{"formula": "ScHf2NbC3N", "sg": "R3m", "xc": "DFT (r2SCAN)", "mean atomic volume [Å³/atom]": 12}
{"formula": "Ge1 Mn4 Se8", "sg": "F-43m", "xc": "DFT (r2SCAN)", "mean atomic volume [Å³/atom]": 22}
{"formula": "Ca4 O2 Pb1 Si1 Sr2", "sg": "I4/mmm", "xc": "DFT (r2SCAN)", "mean atomic volume [Å³/atom]": 23}
{"formula": "Dy3 Si4 Sr1", "sg": "Pmn21", "xc": "r²SCAN+rVV10", "mean atomic volume [Å³/atom]": 23}
{"formula": "Hf2 N2 Te1", "sg": "P-3m1", "xc": "r²SCAN+rVV10", "mean atomic volume [Å³/atom]": 16}
{"formula": "Ba6Cm2Mo3O18", "sg": "R-3", "xc": "r²SCAN+U", "mean atomic volume [Å³/atom]": 15}
{"formula": "Ni1 S4 Ti2", "sg": "C2/m", "xc": "DFT (r2SCAN)", "mean atomic volume [Å³/atom]": 16}
{"formula": "Ba2MgSi2O7", "sg": "P-421m", "xc": "hybrid DFT (HSE06)", "mean atomic volume [Å³/atom]": 15}
{"formula": "TiNiCu2", "sg": "I4/mmm", "xc": "DFT (r2SCAN)", "mean atomic volume [Å³/atom]": 12}
{"formula": "Cs4 Mn15 S21", "sg": "C2/m", "xc": "DFT (r2SCAN)", "mean atomic volume [Å³/atom]": 21}
{"formula": "Cs1 K1 Si2", "sg": "I41/acd", "xc": "DFT (r2SCAN)", "mean atomic volume [Å³/atom]": 34}
{"formula": "N4 Y3 Zr1", "sg": "Cmmm", "xc": "r²SCAN+rVV10", "mean atomic volume [Å³/atom]": 14}